First-principles data

According to PET-MAD-S 1.6 (machine-learned potential), Ti2Sn intermetallic (P6_3/mmc) (+3% uniaxial strain along [11-20], other dimensions held) has an energy relative to the unstrained cell of 9.850 meV/atom and a uniaxial stress, positive in tension of 5.530 GPa.
At the PBEsol level, Ge3Ru7Si (P-6m2) shows a lowest optical phonon at the zone centre (negative if imaginary) of -113.7 cm⁻¹.
At the AM05 level, TiMn4Mo intermetallic (F-43m) (remark: doubtful: the average over energy may be far from the value at the Fermi level itself, and can even change the other way) shows a density of states within about 0.2 eV of the Fermi level of 1.602 states/eV per atom.
According to SCAN, calcium magnesium copper arsenide (Ca3Mg2Cu2As4) (P-3m1) (remark: doubtful: it includes the strain energy of another functional's geometry) has a formation energy of -1.0 eV/atom.
At the r²SCAN level, Sn3Si5 (Pmm2) (remark: doubtful: the gap is so narrow that the bands may be crossed or inverted) shows a computed band gap of 0.1 eV.
At the BEEF-vdW level, LiMnOSb (Pmma) shows a magnetic moment of 0.0 μB/atom.
At the TM level, calcium ruthenium platinum silicide (CaRuPtSi2) (I-4m2) shows a reflectance at 589 nm of 53.84 %, a refractive index at 589 nm of 2.701, an extinction coefficient at 589 nm of 3.116, a refractive index at 193 nm of 1.865 and an extinction coefficient at 193 nm of 1.761.
According to LDA, ordered Pb2CdO2Br0.5Cl1.5 (P1) (+1.5% biaxial strain in the (010) plane, other dimensions held) has a computed band gap of 2.1 eV.